DFT results

Task: estimate the PBEsol (partly with r2SCAN force constants) + T-matrix and Boltzmann transport result for substitutional C on the Ga site in GaAs (gallium(III) arsenide) (charge state +1, free-carrier scattering neglected) (remark: the same calculation in r2SCAN missed its lab check on dopants that give free carriers; the defect's scattering is probably a little low).
Answer: threshold defect concentration (10% decrease in lattice thermal conductivity κ_lat, 300 K) 2.3e+19 cm^-3 and threshold defect concentration (50% decrease in lattice thermal conductivity κ_lat, 300 K) 4.1e+20 cm^-3

Q: What does HSE06 (partly with r2SCAN force constants) + T-matrix and Boltzmann transport give for substitutional Co on the C site in 3C-silicon carbide (space group F-43m) (charge state +1, Co relaxed off-center, resembling an interstitial–vacancy pair, free-carrier scattering neglected) (remark: the same calculation in r2SCAN missed its lab check on dopants that give free carriers; the defect's scattering is probably a little low; may not be converged in the phonon mesh; from a small supercell, whose images affect the defect strongly; rough, as a distortion around the defect is nearly unstable)?
A: The threshold defect concentration (10% decrease in lattice thermal conductivity κ_lat, 300 K) is 2.3e+18 cm^-3 and the threshold defect concentration (50% decrease in lattice thermal conductivity κ_lat, 300 K) is 3.1e+19 cm^-3.

Task: estimate the r2SCAN + T-matrix and Boltzmann transport result for Mo on B's site in BN (space group F-43m) (charge +1, 2 unpaired electrons, no free-carrier scattering) (remark: this method missed its lab check on dopants that give free carriers; the defect's scattering is probably a little low; leaves out scattering by the defect's spin or reorientation).
Answer: threshold defect concentration (10% decrease in lattice thermal conductivity κ_lat, 300 K) 3.2e+18 cm^-3 and threshold defect concentration (50% decrease in lattice thermal conductivity κ_lat, 300 K) 5.5e+19 cm^-3

Task: estimate the r2SCAN + T-matrix and Boltzmann transport result for S on P's site in zinc-blende BP (space group F-43m) (charge +1, no free-carrier scattering) (remark: this method missed its lab check on dopants that give free carriers).
Answer: threshold defect concentration (10% decrease in lattice thermal conductivity κ_lat, 300 K) 2.2e+20 cm^-3

Task: estimate the r2SCAN + T-matrix and Boltzmann transport result for Cd at a substitutional site in C (carbon) (space group Fd-3m) (charge state -2, free-carrier scattering neglected) (remark: this method missed its lab check on dopants that give free carriers).
Answer: threshold defect concentration (10% decrease in lattice thermal conductivity κ_lat, 300 K) 1.2e+18 cm^-3 and threshold defect concentration (50% decrease in lattice thermal conductivity κ_lat, 300 K) 1.7e+19 cm^-3

Task: estimate the r2SCAN + T-matrix and Boltzmann transport result for substitutional Mn on the Al site in AlN (aluminum nitride) (neutral defect with 4 unpaired electrons, directionally averaged) (remark: this method missed its lab check; leaves out scattering by the defect's spin or reorientation).
Answer: threshold defect concentration (10% decrease in lattice thermal conductivity κ_lat, 300 K) 4.5e+18 cm^-3 and threshold defect concentration (50% decrease in lattice thermal conductivity κ_lat, 300 K) 7.5e+19 cm^-3

Task: estimate the r2SCAN + T-matrix and Boltzmann transport result for Pt on Ge's site in diamond-cubic Ge (space group Fd-3m) (neutral) (remark: this method missed its lab check; rough, as its electronic state depends on the k-points).
Answer: threshold defect concentration (10% decrease in lattice thermal conductivity κ_lat, 300 K) 6.7e+17 cm^-3 and threshold defect concentration (50% decrease in lattice thermal conductivity κ_lat, 300 K) 2.4e+19 cm^-3

Task: estimate the PBEsol (partly with r2SCAN force constants) + T-matrix and Boltzmann transport result for substitutional Zr on the In site in InP (indium(III) phosphide) (charge state +1, free-carrier scattering neglected) (remark: the same calculation in r2SCAN missed its lab check on dopants that give free carriers; the defect's scattering is probably a little low).
Answer: threshold defect concentration (10% decrease in lattice thermal conductivity κ_lat, 300 K) 4.5e+18 cm^-3 and threshold defect concentration (50% decrease in lattice thermal conductivity κ_lat, 300 K) 7e+19 cm^-3

Q: What does HSE06 (partly with r2SCAN force constants) + T-matrix and Boltzmann transport give for substitutional H on the N site in beta-silicon nitride (N 2c site on the threefold axis, +2 charge state, free-carrier scattering neglected, directionally averaged) (remark: the same calculation in r2SCAN missed its lab check on dopants that give free carriers; the defect's scattering is probably a little low; this method makes the pure crystal's conductivity far too high; a defect's relative effect may be much too large; rough, as a distortion around the defect is nearly unstable)?
A: The threshold defect concentration (10% decrease in lattice thermal conductivity κ_lat, 300 K) is 5.3e+18 cm^-3 and the threshold defect concentration (50% decrease in lattice thermal conductivity κ_lat, 300 K) is 7.8e+19 cm^-3.

Task: estimate the HSE06 (partly with r2SCAN force constants) + T-matrix and Boltzmann transport result for Y on Mg's site in MgO (space group Fm-3m) (charge +1, no free-carrier scattering) (remark: the same calculation in r2SCAN missed its lab check on dopants that give free carriers; the defect's scattering is probably a little low).
Answer: threshold defect concentration (10% decrease in lattice thermal conductivity κ_lat, 300 K) 2.4e+19 cm^-3 and threshold defect concentration (50% decrease in lattice thermal conductivity κ_lat, 300 K) 4.1e+20 cm^-3

Q: What does HSE06 (partly with r2SCAN force constants) + T-matrix and Boltzmann transport give for substitutional P on the O site in wurtzite beryllia (space group P63mc) (charge q = 0, spin moment 1 μB, orientationally averaged) (remark: the same calculation in r2SCAN missed its lab check; leaves out scattering by the defect's spin or reorientation; the change in the bonds probably reaches beyond the atoms calculated; from a small supercell, whose images affect the defect strongly)?
A: The threshold defect concentration (10% decrease in lattice thermal conductivity κ_lat, 300 K) is 5e+18 cm^-3 and the threshold defect concentration (50% decrease in lattice thermal conductivity κ_lat, 300 K) is 5.8e+19 cm^-3.

Task: estimate the HSE06 (partly with r2SCAN force constants) + T-matrix and Boltzmann transport result for V on Zn's site in wurtzite ZnO (space group P63mc) (charge +3, no free-carrier scattering, averaged over directions) (remark: the same calculation in r2SCAN missed its lab check on dopants that give free carriers; the defect's scattering is probably a little low).
Answer: threshold defect concentration (10% decrease in lattice thermal conductivity κ_lat, 300 K) 6.4e+18 cm^-3 and threshold defect concentration (50% decrease in lattice thermal conductivity κ_lat, 300 K) 1.1e+20 cm^-3

Task: estimate the HSE06 (partly with r2SCAN force constants) + T-matrix and Boltzmann transport result for substitutional O on the Ge site in zinc-blende GeSi (ordered model, charge state 0, off-center O after relaxation, akin to a vacancy–interstitial complex) (remark: the same calculation in r2SCAN missed its lab check; from a small supercell, whose images affect the defect strongly; the real, disordered material conducts heat much less well).
Answer: threshold defect concentration (10% decrease in lattice thermal conductivity κ_lat, 300 K) 1.3e+18 cm^-3 and threshold defect concentration (50% decrease in lattice thermal conductivity κ_lat, 300 K) 2.1e+19 cm^-3

Q: What does HSE06 (partly with r2SCAN force constants) + T-matrix and Boltzmann transport give for substitutional Be on the Al site in alpha-aluminum oxide (charge state +3, off-center Be, phonon-carrier scattering neglected, directionally averaged) (remark: the same calculation in r2SCAN missed its lab check on dopants that give free carriers; the defect's scattering is probably a little low)?
A: The threshold defect concentration (10% decrease in lattice thermal conductivity κ_lat, 300 K) is 2.8e+19 cm^-3 and the threshold defect concentration (50% decrease in lattice thermal conductivity κ_lat, 300 K) is 4.2e+20 cm^-3.

Q: What does r2SCAN + T-matrix and Boltzmann transport give for substitutional Ni on the B site in cubic boron arsenide (q = -1, 2 unpaired spins, without phonon-carrier scattering) (remark: this method missed its lab check on dopants that give free carriers; leaves out scattering by the defect's spin or reorientation)?
A: The threshold defect concentration (10% decrease in lattice thermal conductivity κ_lat, 300 K) is 4e+17 cm^-3 and the threshold defect concentration (50% decrease in lattice thermal conductivity κ_lat, 300 K) is 4.2e+18 cm^-3.

Q: What does PBEsol (partly with r2SCAN force constants) + T-matrix and Boltzmann transport give for substitutional F on the As site in AlAs (aluminum arsenide) (off-centre F configuration with q = +2, phonon–electron scattering omitted) (remark: the same calculation in r2SCAN missed its lab check on dopants that give free carriers; the defect's scattering is probably a little low)?
A: The threshold defect concentration (10% decrease in lattice thermal conductivity κ_lat, 300 K) is 2.6e+18 cm^-3 and the threshold defect concentration (50% decrease in lattice thermal conductivity κ_lat, 300 K) is 3.2e+19 cm^-3.

Q: What does PBEsol (partly with r2SCAN force constants) + T-matrix and Boltzmann transport give for substitutional F on the O site in rutile germania (direction-averaged, defect charge +1, carrier-phonon scattering not included) (remark: the same calculation in r2SCAN missed its lab check on dopants that give free carriers; the defect's scattering is probably a little low)?
A: The threshold defect concentration (10% decrease in lattice thermal conductivity κ_lat, 300 K) is 1.2e+20 cm^-3.

Q: What does PBEsol (partly with r2SCAN force constants) + T-matrix and Boltzmann transport give for substitutional Cl on the N site in GaN (gallium(III) nitride) (direction-averaged, defect charge +2, carrier-phonon scattering not included) (remark: the same calculation in r2SCAN missed its lab check on dopants that give free carriers; the defect's scattering is probably a little low)?
A: The threshold defect concentration (10% decrease in lattice thermal conductivity κ_lat, 300 K) is 6.9e+18 cm^-3 and the threshold defect concentration (50% decrease in lattice thermal conductivity κ_lat, 300 K) is 1.1e+20 cm^-3.

Q: What does HSE06 (partly with r2SCAN force constants) + T-matrix and Boltzmann transport give for Sn on As's site in zinc-blende InAs (space group F-43m) (charge -1, no free-carrier scattering) (remark: the same calculation in r2SCAN missed its lab check on dopants that give free carriers; the defect's scattering is probably a little low)?
A: The threshold defect concentration (10% decrease in lattice thermal conductivity κ_lat, 300 K) is 1.7e+19 cm^-3 and the threshold defect concentration (50% decrease in lattice thermal conductivity κ_lat, 300 K) is 4.3e+20 cm^-3.

Task: estimate the PBEsol (partly with r2SCAN force constants) + T-matrix and Boltzmann transport result for a H interstitial defect in monoclinic gallium(III) oxide (direction-averaged, defect charge +1, carrier-phonon scattering not included) (remark: the same calculation in r2SCAN missed its lab check on dopants that give free carriers; the defect's scattering is probably a little low; rough, as an atom is too loosely held to be harmonic).
Answer: threshold defect concentration (10% decrease in lattice thermal conductivity κ_lat, 300 K) 7e+19 cm^-3

Q: What does r2SCAN + T-matrix and Boltzmann transport give for substitutional H on the O site in monoclinic zirconium dioxide (3-fold O site, q = +1, no phonon-carrier scattering, isotropic average) (remark: this method missed its lab check on dopants that give free carriers; the defect's scattering is probably a little low; the host's anharmonic force constants fit less well than usual)?
A: The threshold defect concentration (10% decrease in lattice thermal conductivity κ_lat, 300 K) is 1.8e+20 cm^-3.

Q: What does r2SCAN + T-matrix and Boltzmann transport give for Ge on Al's site in zinc-blende AlP (space group F-43m) (charge +1, no free-carrier scattering) (remark: this method missed its lab check on dopants that give free carriers; the defect's scattering is probably a little low)?
A: The threshold defect concentration (10% decrease in lattice thermal conductivity κ_lat, 300 K) is 1.3e+19 cm^-3 and the threshold defect concentration (50% decrease in lattice thermal conductivity κ_lat, 300 K) is 1.8e+20 cm^-3.

Task: estimate the r2SCAN + T-matrix and Boltzmann transport result for substitutional Cr on the Zn site in ZnInGaO4 (indium gallium zinc oxide) (space group R3m) (ordered structure, charge state +2, 2 unpaired electrons, phonon-carrier scattering neglected, directionally averaged) (remark: this method missed its lab check on dopants that give free carriers; the defect's scattering is probably a little low; leaves out scattering by the defect's spin or reorientation; the real, disordered material conducts heat much less well).
Answer: threshold defect concentration (10% decrease in lattice thermal conductivity κ_lat, 300 K) 5.7e+19 cm^-3